Simulation summary

formula; symmetry; case; theory; remark; result
La2Co3NiSi4; P-4m2; neutral Co vacancy (site 1 of 3), 30-atom cell, from the pure elements; PBEsol; -; E_f 1.77 eV
Ga3Al4P2As5; I-4m2; neutral P-on-Ga antisite (next to 2 As and 2 P), 28-atom cell; PBEsol; -; theoretical highest occupied to lowest unoccupied eigenvalue gap 0.000 eV
Ti2GeO6; P42/mnm; (001) surface, 13.2 Å film; r2SCAN; -; electron affinity (EA) 4.31 eV
Hf2ZnC; R-3m; -; SG4; doubtful: it includes the strain energy of another functional's geometry; E_f -0.62 eV/atom
Sc2PBi; R3m; neutral Bi interstitial, 28-atom cell, from the pure elements; PET-OMat-S (machine-learned potential); -; E_f 1.19 eV
Ba2ZnBi2; Cmc21; Te dopant on a Bi site (8-fold site), 1 in 12; PET-MAD-S 1.6 (machine-learned potential); -; substitution energy E_sub -1.64 eV
AgS2TaO7; Cmcm; -; r²SCAN+D3(BJ); -; E_f -1.69 eV/atom
In3Ga2P4Sb; Cm; -; PBEsol; -; E_f -0.22 eV/atom